| Crystal | Space group | Method | Remark | Enthalpy of mixing ΔH_mix from the R3 end members Li2TaNbS6 and Na2TaNbS6 [meV/atom] |
|---|---|---|---|---|
| NaLiTaNbS6 | R3 | PBEsol | doubtful: the cell and its end members may not have kept one structure | 12.16 |